Simulation summary

With PBEsol, we obtain for the (11$\bar{2}$0) surface plane of VSnO$_{2}$ [R$\bar{3}$m] (7.6 Å slab) (remark: doubtful) a surface energy of 0.64 J/m2.
Calculations on vanadium-site lead in A15 V$_{3}$Ni (substitution level 1/24) with HSE06 yield a substitution energy of 1.66 eV.
With r²SCAN, we obtain for Sc$_{6}$IrRh$_{3}$Sn$_{2}$ [I4mm] an energy of formation of -0.93 eV/atom.
With PBEsol, we obtain for the (100) surface plane of Ti$_{2}$Te [I4/mmm] (8.7 Å slab) a density of states within about 0.2 eV of the Fermi level of 1.056 states/eV per atom.
With PBEsol, we obtain for ordered TiTa$_{0.5}$Nb$_{1.5}$Mn$_{3}$ [I4mm] an energy of formation of -0.24 eV/atom.
Calculations on a neutral missing niobium atom (4-fold site) in Nb$_{5}$Si$_{2}$P [Fmmm] (32-site supercell) with r2SCAN+D3(BJ) yield a density of states within about 0.4 eV of the Fermi level of 0.423 states/eV per atom.
With HSE06, we obtain for the (100) surface plane of scandium digermanide [Cmcm] (3.9 Å slab) a work function of 4.13 eV.
Calculations on iron-site chromium (next to 8 Fe) in triiron aluminide [Fm$\bar{3}$m] (substitution level 1/24) with PBEsol (remark: doubtful) yield a density of states within about 0.4 eV of the Fermi level of 1.068 states/eV per atom, a spin polarisation near the Fermi level of -13.10 %, a net spin moment of the cell of 39.31 μB and a largest spin moment on one atom of 2.404 μB.
Calculations on the (0001) surface plane of gold [R$\bar{3}$m] (21.4 Å slab) with HSE06 yield a work function of 5.15 eV. Measurements on Au (Fm-3m) find a work function of 5.1 eV (approximate value).
With r²SCAN, we obtain for In substituting for Hf in FeHfF6 [Fm-3m] (1 in 4) a density of states within about 0.4 eV of the Fermi level of 0.254 states/eV per atom, a spin polarisation near the Fermi level of -100 %, a net spin moment of the cell of 17 μB and a largest spin moment on one atom of 3.919 μB.
Calculations on indium-site silicon in La$_{4}$InGa$_{2}$ [R$\bar{3}$m] (substitution level 1/4) with LDA yield a density of states within about 0.4 eV of the Fermi level of 0.964 states/eV per atom.
With r²SCAN, we obtain for the (11-20) surface of Co3NiAl3 [R3m] (6.6 Å film) a net moment of 0.83 μB/atom.